{"formula": "B1 MgO with 5 substitutional Be on the Mg sublattice per 16-formula-unit supercell", "case": "lowest arrangement found, stress-free, space group P1, pseudocubic axes a ≤ b ≤ c", "xc": "DFT (LDA)", "remark": "not checked against measurements; the rock-salt cell is probably only metastable; includes local shifts around the defects", "mean polar displacement of Mg along a [Å]": 0.041, "mean polar displacement of Mg along b [Å]": 0.047, "mean polar displacement of Mg along c [Å]": 0.081, "ionic polarization from formal charges [μC/cm²]": 66.5}